According to rev-vdW-DF2, the band of the O-H stretch of OH bonded to Si (one mode per cell) at the reacting site after the step O-H* + O-SiMe2(NMe2)* → (O)2SiMe2* + HNMe2 (earlier: SiMe2(NMe2)2 binds at O-H and loses NMe2 as HNMe2) on amorphous SiO₂ with a surface OH density of 4.1 nm⁻² (1.5 nm² cell) (remark: one small patch, and a learned potential made the glass; the product may have lower forms) has a mean length of the stretching bonds of 0.970 Å.